Simulation summary

C$_3$H$_5$NS$_2$ (No. 2), at 3 GPa | r²SCAN+D3(BJ) | average electron effective mass 2.20 m_e
BaCaSbH (No. 186) | optB88-vdW | average electron effective mass 1.05 m_e
ordered Ba$_{0.5}$Sr$_{0.5}$Nb$_2$O$_6$ (No. 10), -2.4% biaxial strain in the (100) plane | r²SCAN | average electron effective mass 1.19 m_e
RbOsF$_6$ (rubidium osmium fluoride) (No. 166) | GGA-PBEsol | average electron effective mass 4.96 m_e
In$_5$GaP$_5$Sb (No. 25) | r²SCAN | average electron effective mass 0.06 m_e
SiO2 (P21/c) | r²SCAN | average electron effective mass 0.57 m_e; vs expt.: SiO2 (amorphous): electron mass = 0.5 m_e (film, tunnelling effective mass, thermally grown thin oxide, Fowler-Nordheim tunnelling)
CaSe (calcium selenide) (No. 166) | LAK | average electron effective mass 0.37 m_e
Sr2CdPBi (P21/m) | HISS | average electron effective mass 0.10 m_e
Cd4STe3 (P-43m), on the lattice of Hg4STe3 | PBEsol+D3(BJ) | average electron effective mass 0.06 m_e
KAuCdS$_2$ (potassium gold cadmium sulfide) (No. 13) | mBEEF | average electron effective mass 0.48 m_e
KAgCrO$_4$ (potassium silver chromium oxide) (No. 82) | GGA-PBEsol | average electron effective mass 1.38 m_e
CO$_2$ (No. 60) | vdW-DF2 | average electron effective mass 0.72 m_e
ordered Sc$_{0.6}$Ga$_{0.4}$N (No. 119), -1.2% biaxial strain in the (001) plane | SCAN+rVV10 | average electron effective mass 0.86 m_e
Pb$_3$ZrTi$_2$O$_9$ (lead zirconium titanium oxide) (No. 123), at 6 GPa | r²SCAN | average electron effective mass 0.76 m_e
Cd$_5$Mg$_2$Te$_7$ (cadmium magnesium telluride) (No. 160), -1.6% uniaxial strain along [0001] | r²SCAN | average electron effective mass 0.12 m_e
orthorhombic ZnSiN$_2$ (No. 33) | MS-B86bl | average electron effective mass 0.33 m_e